- ordered AlAs0.5Sb0.5 (R3m, no. 160), V_Al^{0} defect (next to 1 As and 3 Sb), vs. pure elements, 28 atoms/cell: revPBE+D3(BJ) (remark: doubtful: it includes the strain energy of another functional's geometry) formation energy 2.19 eV
- C1 Hf1 N1 Nb1 (R3m, no. 160), V_N^{0} defect, vs. pure elements, 28 atoms/cell: LAK (remark: doubtful: it includes the strain energy of another functional's geometry) formation energy 2.54 eV
- hexagonal GeSb4Te7 (P-3m1, no. 164), Te_Sb^{0} defect (site 2 of 2), vs. pure elements, 36 atoms/cell: r²SCAN+rVV10+SOC (remark: doubtful: it includes the strain energy of another functional's geometry) formation energy 0.96 eV
- Se3 Ta1 Te1 W1 (P3m1, no. 156), V_W^{0} defect, vs. pure elements, 24 atoms/cell: vdW-DF-cx (remark: doubtful: it includes the strain energy of another functional's geometry) formation energy 4.34 eV
- Al4 Au1 Cu1 (I422, no. 97), Al_Au^{0} defect, vs. pure elements, 24 atoms/cell: PBE (remark: doubtful: it includes the strain energy of another functional's geometry) formation energy 0.78 eV
- GaAl (C2/m), neutral Al vacancy, 36-atom cell, Al-rich: r2SCAN (remark: doubtful: it includes the strain energy of another functional's geometry) formation energy 0.01 eV
- Hf2N2ClBr (R3m), neutral Hf vacancy (site 2 of 2), 24-atom cell, from the pure elements: vdW-DF-C09 (remark: doubtful: it includes the strain energy of another functional's geometry) formation energy 12.12 eV
- Hf2SSe2Te (P3m1), neutral Se vacancy (site 1 of 2), 24-atom cell, from the pure elements: r²SCAN+D3(BJ) formation energy 4.37 eV
- La2 Sb1 (I4/mmm, no. 139), V_Sb^{0} defect, in the antimony-rich limit, using a cell of 30 atoms: PBEsol formation energy 4.26 eV
- TiVC2 (R-3m), neutral V vacancy, 28-atom cell, from the pure elements: PBE formation energy 6.23 eV
- C1 Si3 (P3m1, no. 156), V_Si^{0} defect (next to 3 C), in the carbon-rich limit, using a cell of 36 atoms: PET-OMat-S (machine-learned potential) formation energy 2.42 eV
- Ge5 Si7 (P3m1, no. 156), V_Ge^{0} defect (site 1 of 5), in the germanium-rich limit, using a cell of 36 atoms: r2SCAN (remark: doubtful: it includes the strain energy of another functional's geometry) formation energy 3.99 eV
- ordered Hf0.25Zr0.75O2 (Pmm2, no. 25), V_O^{0} defect (site 6 of 6), vs. pure elements, 24 atoms/cell: PBE formation energy 6.02 eV
- Na2 Te1 (Fm-3m, no. 225), Na_Te^{0} defect, in the tellurium-rich limit, using a cell of 24 atoms: PBEsol formation energy 5.67 eV
- Ge1 S1 (R3m, no. 160), Ge_S^{0} defect, in the germanium-rich limit, using a cell of 32 atoms: PBEsol formation energy 1.11 eV
- ordered Ga0.25Al0.75N (P3m1, no. 156), Ga_i^{0} defect, vs. pure elements, 32 atoms/cell: SevenNet-0 (machine-learned potential) formation energy 7.36 eV
- Ag1 N1 O2 (Imm2, no. 44), V_O^{0} defect, vs. pure elements, 32 atoms/cell: r²SCAN+D3(BJ) formation energy 2.30 eV
- Ag1 In2 Li2 (R3m, no. 160), Li_In^{0} defect (next to 4 Ag, 3 In and 7 Li), vs. pure elements, 35 atoms/cell: PBE formation energy -0.36 eV
- C7 Ta5 Zr2 (P-1, no. 2), V_C^{0} defect (site 1 of 4), vs. pure elements, 28 atoms/cell: r2SCAN formation energy 1.02 eV
- Li1 Mg14 Zr1 (Amm2, no. 38), V_Mg^{0} defect (site 2 of 7), vs. pure elements, 32 atoms/cell: r2SCAN formation energy 1.02 eV
- Al1 Ga2 P2 Sb1 (Imm2, no. 44), V_Ga^{0} defect (next to 4 P), 30-atom supercell at -2.25% (001) epitaxial strain ({001} in tetragonal indexing), pure-element chemical potentials: MACE-MPA-0+D3(BJ) (machine-learned potential) formation energy 2.85 eV
- Pb6 Se7 Sn1 (I4/mmm, no. 139), Pb_i^{0} defect, vs. pure elements, 28 atoms/cell: PBEsol (remark: doubtful: it includes the strain energy of another functional's geometry) formation energy 1.46 eV
- alpha-KHF2 (I4/mcm, no. 140), V_K^{0} defect, vs. pure elements, 32 atoms/cell: MS2 (remark: doubtful: it includes the strain energy of another functional's geometry) formation energy 7.10 eV
- As1 In1, V_As^{0} defect, in the indium-rich limit, using a cell of 32 atoms: PET-OMat-S+D3(BJ) (machine-learned potential) formation energy 1.86 eV
- Hf1 O6 Sn1 Sr2 (C2/m, no. 12), V_Sr^{0} defect, vs. pure elements, 30 atoms/cell: r²SCAN+D3(BJ)-ATM (remark: doubtful: it includes the strain energy of another functional's geometry) formation energy 10.15 eV
- H6 Si1 Zn1 (Imma, no. 74), V_Si^{0} defect, vs. pure elements, 32 atoms/cell: PBE formation energy -0.20 eV
- A15 Mo3Ga, V_Mo^{0} defect, in the molybdenum-rich limit, using a cell of 32 atoms: MACE-MPA-0 (machine-learned potential) formation energy 2.16 eV
- Mo1 Si6 Ta1 W1 (Fmm2, no. 42), V_Si^{0} defect (next to 3 Mo, 5 Si, 1 Ta and 1 W), vs. pure elements, 27 atoms/cell: rSCAN (remark: doubtful: it includes the strain energy of another functional's geometry) formation energy 2.73 eV
- ordered In0.125Ga0.375Al0.5N (Pm, no. 6), Ga_Al^{0} defect (site 1 of 4), vs. pure elements, 32 atoms/cell: PBEsol formation energy 1.73 eV
- ordered In0.5Ga0.5As (P3m1, no. 156), V_As^{0} defect (site 6 of 6), vs. pure elements, 36 atoms/cell: PBEsol formation energy 2.61 eV
- Cu2Sb-type Fe2As, V_Fe^{0} defect (12-fold site), in the arsenic-rich limit, using a cell of 24 atoms: PBE formation energy 0.48 eV
- Al1 Ga2 P1 Sb2 (P3m1, no. 156), V_Sb^{0} defect (next to 3 Al and 1 Ga), vs. pure elements, 24 atoms/cell: PBEsol (remark: doubtful: it includes the strain energy of another functional's geometry) formation energy 3.11 eV